First-principles data

crystal  space group  method  remark  result
FeRuPt<sub>2</sub>  No. 123  HSE  doubtful: a missing or small moment may come from starting with too little spin, or none  energy of mixing from FePt and RuPt in the P4/mmm structure -51.84 meV/atom
Mg<sub>3</sub>ZnSi<sub>2</sub>O<sub>8</sub>  No. 166  GGA-PBEsol  -  static dielectric constant 9.1